Simulation summary

amorphous indium gallium oxide with an atomic In:Ga ratio of 3:1, O atom (bonded to 4 In; 2.73 Å from the defect) at an O vacancy (charge 0; the missing O was bonded to 3 In and 1 Ga; nearest metals In at 1.8 Å, In at 2.0 Å, Ga at 2.1 Å, In at 2.7 Å and Ga at 3.7 Å) / HSE06 on r²SCAN geometries (remark: such values missed their lab check; a learned potential made the glass; it may ionize in a larger cell) / ¹⁷O NMR quadrupolar coupling parameter C_Q: 7.16 MHz
melt-quenched amorphous InGaZnO$_4$ (quench rate 3 K/ps), O atom (bonded to 1 In and 2 Ga; 2.91 Å from the defect) at an O vacancy holding one H (charge +1; as H on metal; the missing O was bonded to 1 In, 1 Ga and 1 Zn; nearest metals Ga at 1.9 Å, Zn at 1.9 Å, In at 2.2 Å, Ga at 3.5 Å and Ga at 3.5 Å) / HSE06 on r²SCAN geometries (remark: such values missed their lab check; a learned potential made the glass) / ¹⁷O NMR quadrupolar coupling parameter C_Q: 5.67 MHz
amorphous Ga-Zn oxide (Ga:Zn = 1:5), O atom (bonded to 4 Zn at 1.98 to 2.01 Å), defect-free, quenched sample 6 / HSE06 on r²SCAN geometries (remark: such values missed their lab check; a learned potential made the glass) / ¹⁷O NMR quadrupolar coupling parameter C_Q: -1.94 MHz
amorphous In-Ga-Zn-O (In:Ga:Zn = 1:2:1), O atom (bonded to 2 In and 1 Ga; 3.31 Å from the defect) at interstitial H (charge +1; as a hydroxyl; nearest metals In at 2.6 Å, Zn at 2.7 Å, In at 2.8 Å, Zn at 2.9 Å and In at 3.0 Å) / HSE06 on r²SCAN geometries (remark: such values missed their lab check; a learned potential made the glass) / ¹⁷O NMR quadrupolar coupling parameter C_Q: 5.74 MHz
amorphous In-Ga-Zn-O (In:Ga:Zn = 2:1:3), O atom (bonded to 2 In and 2 Zn at 1.90 to 2.30 Å), defect-free, quenched sample 3 / r2SCAN (remark: such values missed their lab check; a learned potential made the glass) / ¹⁷O NMR quadrupolar coupling parameter C_Q: -2.24 MHz / electric-field-gradient (EFG) asymmetry η: 0.75
amorphous In-Ga oxide (In:Ga = 2:1), O atom (bonded to 3 In and 1 Ga at 1.82 to 2.56 Å), defect-free, quenched sample 5 / HSE06 on r²SCAN geometries (remark: such values missed their lab check; a learned potential made the glass) / ¹⁷O NMR quadrupolar coupling parameter C_Q: 3.81 MHz
amorphous In-Ga-Zn-O (In:Ga:Zn = 5:1:3), O atom (bonded to 1 In, 1 Ga and 2 Zn; 2.59 Å from the defect) at an O vacancy with one H 3.8 Å away (charge -1; as H on metal; the missing O was bonded to 1 Ga and 2 Zn; the metals nearest to the vacant site are In at 1.6 Å, In at 1.8 Å, Zn at 1.9 Å, Zn at 3.5 Å and In at 3.6 Å) / r2SCAN (remark: such values missed their lab check; a learned potential made the glass; it may ionize in a larger cell; metals trap two of the electrons, and in HSE06 such forms are almost never as stable as charge +1) / ¹⁷O NMR quadrupolar coupling parameter C_Q: -2.02 MHz / electric-field-gradient (EFG) asymmetry η: 0.57
amorphous In-Zn oxide (In:Zn = 1:3), O atom (bonded to 1 In and 3 Zn; 3.40 Å from the defect) at an O vacancy with one H 3.2 Å away (charge -1; as H on metal; the missing O was bonded to 4 Zn; the metals nearest to the vacant site are Zn at 1.5 Å, Zn at 1.6 Å, Zn at 2.0 Å, Zn at 2.7 Å and Zn at 3.2 Å) / r2SCAN (remark: such values missed their lab check; a learned potential made the glass; it may ionize in a larger cell; metals trap two of the electrons, and in HSE06 such forms are almost never as stable as charge +1) / ¹⁷O NMR quadrupolar coupling parameter C_Q: 3.84 MHz / electric-field-gradient (EFG) asymmetry η: 0.30
amorphous gallium zinc oxide with an atomic Ga:Zn ratio of 1:2, O atom (bonded to 4 Zn; 2.89 Å from the defect) at an O vacancy (charge 0; the missing O was bonded to 1 Ga and 3 Zn; nearest metals Zn at 1.5 Å, Ga at 1.7 Å, Zn at 2.2 Å, Zn at 2.2 Å and Zn at 3.3 Å) / LAK on r²SCAN geometries (remark: such values missed their lab check; a learned potential made the glass; the sign means little, as η is near 1) / ¹⁷O NMR quadrupolar coupling parameter C_Q: -1.18 MHz
amorphous In-Ga-Zn-O (In:Ga:Zn = 10:1:1), O atom (bonded to 4 In at 2.11 to 2.48 Å), defect-free, quenched sample 7 / r2SCAN (remark: such values missed their lab check; a learned potential made the glass) / ¹⁷O NMR quadrupolar coupling parameter C_Q: 1.97 MHz / electric-field-gradient (EFG) asymmetry η: 0.87
amorphous indium zinc oxide with an atomic In:Zn ratio of 2:1, O atom (bonded to 3 In at 2.13 to 2.18 Å), defect-free, quenched sample 3 / HSE06 on r²SCAN geometries (remark: such values missed their lab check; a learned potential made the glass) / ¹⁷O NMR quadrupolar coupling parameter C_Q: 3.53 MHz
In$_2$O$_3$ in the amorphous state, O atom (bonded to 4 In; 2.87 Å from the defect) at an O vacancy holding two H (charge 0; as two H on metals; the missing O was bonded to 3 In; nearest metals In at 2.2 Å, In at 2.3 Å, In at 2.4 Å, In at 3.2 Å and In at 3.2 Å) / r2SCAN (remark: such values missed their lab check; a learned potential made the glass) / ¹⁷O NMR quadrupolar coupling parameter C_Q: 1.59 MHz / electric-field-gradient (EFG) asymmetry η: 0.66